{"formula": "NiHfSi2", "sg": "Pmn21", "xc": "r2SCAN meta-GGA", "density of states within about 0.4 eV of the Fermi level [states/eV per atom]": 0.284}
{"formula": "Sb4SeTe5", "case": "neutral missing Te atom (site 1 of 3) in a sheet, 20-atom cell", "xc": "PBEsol+D3(BJ)", "remark": "doubtful", "electron affinity [eV]": 4.24}
{"formula": "SnGeSb2 (11-20) surface", "sg": "R3m", "case": "7.3 Å film", "xc": "DFT (PBEsol)", "mean distance to the nearest neighbour [Å]": 2.711, "distance between the film's outermost nuclei [Å]": 5.034, "shortest distance between two atoms [Å]": 2.608}
{"formula": "PbGeO3", "sg": "C2/m", "xc": "DFT-LDA", "remark": "doubtful: it includes the strain energy of another functional's geometry", "formation energy [eV/atom]": -1.56}
{"formula": "C49 HfSi2", "sg": "Cmcm", "case": "(001) surface, 3.6 Å film", "xc": "r2SCAN meta-GGA", "remark": "doubtful: it includes the strain energy of another functional's geometry", "surface energy [J/m2]": 1.69}
{"formula": "MnTiO3", "sg": "R3c", "case": "neutral missing Mn atom, 40-atom cell", "xc": "LAK", "net spin moment of the cell [μB]": 3, "largest spin moment on one atom [μB]": 4.401}
{"formula": "CuBiSeO", "sg": "P4/nmm", "case": "neutral missing Bi atom, 32-atom cell, from the pure elements", "xc": "r2SCAN meta-GGA", "formation energy [eV]": 1.08}
{"formula": "zinc blende GaP", "sg": "F-43m", "xc": "GW (G₀W₀@PBE)", "remark": "doubtful: the k-points may have missed a band edge, or a crossing of bands", "calculated band gap [eV]": 2.08, "lab value": "band gap = 2.26 eV (approximate)"}
{"formula": "NiPd2IrSi2 (11-20) surface", "sg": "P3m1", "case": "7.9 Å film", "xc": "DFT (PBEsol)", "surface energy [J/m2]": 1.96}
{"formula": "theta-TaN (11-20) surface", "case": "8.9 Å film", "xc": "DFT (PBE)", "work function [eV]": 4.45, "lab value": "TaN (phase not stated): work function = 4.3 eV (film, approximate, gate metal)"}
{"formula": "Pt2TiS2Se4", "case": "atomically thin sheet", "xc": "revPBE", "hole mass (harmonic mean over directions) [m_e]": 0.309}
{"formula": "matlockite-type BiOBr", "xc": "DFT-LDA", "calculated band gap [eV]": 2.01, "lab value": "band gap = 2.87 eV"}
{"formula": "GeSiO4 (110) surface", "sg": "C2221", "case": "15.0 Å film", "xc": "revTPSS", "electron affinity [eV]": 3.87}
{"formula": "InKTe2", "sg": "I4/mcm", "case": "neutral K-on-In antisite defect, 32-atom cell", "xc": "mBJ", "net spin moment of the cell [μB]": 2, "largest spin moment on one atom [μB]": 0.192}
{"formula": "Au2Mn (001) surface", "sg": "I4/mmm", "case": "17.2 Å film", "xc": "DFT (PBE)", "net magnetic moment [μB/atom]": 1.37}
{"formula": "CsI3", "sg": "Pnma", "case": "(001) surface, 15.1 Å film", "xc": "r2SCAN meta-GGA", "mean distance to the nearest neighbour [Å]": 3.153, "distance between the film's outermost nuclei [Å]": 15.19, "shortest distance between two atoms [Å]": 2.827}